Computed values

According to GFN1-xTB (tight binding), GeSi₂N₄ in P2₁/m, #11 (uniaxially strained by +2% along [010]) has a CBM effective mass of 0.98 m_e.